Computed values

Q: What does r2SCAN give for the point defect Na_{In} in indium gallium zinc oxide (R3m)?
A: The number of unpaired electrons per defect of charge 0 is 0.0, the number of unpaired electrons per defect of charge -1 is 1 and the number of unpaired electrons per defect of charge -2 is 0.0.

Q: What does r2SCAN give for Rh on Al's site in alpha-Al2O3 (R-3c) (remark: the spin is unsure)?
A: The number of unpaired electrons per defect of charge -4 is 0.0, the local magnetic moment on the Rh atom in charge state +3, within its PAW sphere is 1.30 Bohr magnetons, the local magnetic moment on the Rh atom in charge state +2, within its PAW sphere is 1.11 Bohr magnetons, the local magnetic moment on the Rh atom in charge state +1, within its PAW sphere is 0.72 Bohr magnetons, the local magnetic moment on the Rh atom in charge state -1, within its PAW sphere is 0.79 Bohr magnetons and the local magnetic moment on the Rh atom in charge state -2, within its PAW sphere is 1.66 Bohr magnetons.

Q: What does r²SCAN+rVV10 give for the point defect In_{As} in alpha-arsenic triselenide (on the 4e site with 3 Se neighbours at a mean 2.42 Å) (remark: a lower state may be missing)?
A: The number of unpaired electrons per defect of charge -1 is 1, the number of unpaired electrons per defect of charge -2 is 0.0 and the local magnetic moment on the In atom in charge state -1, within its PAW sphere is 0.24 Bohr magnetons.

Task: estimate the r2SCAN result for the point defect Nb_{Ge} in germanium-I (remark: the spin is unsure).
Answer: number of unpaired electrons per defect of charge +1 0.0, number of unpaired electrons per defect of charge 0 1, number of unpaired electrons per defect of charge -1 2, local magnetic moment on the Nb atom in charge state 0, within its PAW sphere 0.55 Bohr magnetons and local magnetic moment on the Nb atom in charge state -1, within its PAW sphere 1.03 Bohr magnetons

Task: estimate the r²SCAN+rVV10 result for interstitial Al in ZnTe (F-43m) (remark: the spin is unsure; a lower state may be missing; the guest may have taken a host atom's site).
Answer: number of unpaired electrons per defect of charge +2 1 and number of unpaired electrons per defect of charge +1 0.0

Task: estimate the r2SCAN result for Bi on Pb's site in Pb2ZrTiO6 (R3m) (on the 3a site with 9 O neighbours at a mean 2.77 Å) (remark: a lower state may be missing).
Answer: number of unpaired electrons per defect of charge +3 0.0, number of unpaired electrons per defect of charge +1 0.0, number of unpaired electrons per defect of charge 0 1 and number of unpaired electrons per defect of charge -1 0.0

Q: What does r2SCAN give for the point defect Cr_{Pb} in tetragonal lead titanate (P4mm)?
A: The number of unpaired electrons per defect of charge +3 is 1, the number of unpaired electrons per defect of charge +1 is 3, the number of unpaired electrons per defect of charge 0 is 4, the local magnetic moment on the Cr atom in charge state +3, within its PAW sphere is 1.06 Bohr magnetons, the local magnetic moment on the Cr atom in charge state +1, within its PAW sphere is 2.65 Bohr magnetons and the local magnetic moment on the Cr atom in charge state 0, within its PAW sphere is 3.17 Bohr magnetons.

Q: What does r2SCAN give for Sn on Y's site in YAl3N4 (Cm) (an ordered alloy)?
A: The number of unpaired electrons per defect of charge +1 is 0.0 and the number of unpaired electrons per defect of charge 0 is 1.